DFT results

| crystal | space group | system | functional | density of states within about 0.4 eV of the Fermi level [states/eV per atom] |
|---|---|---|---|---|
| CaP2Rh2 | I4/mmm | As atom occupying a P lattice site, 10% As doping | OFR2 | 0.548 |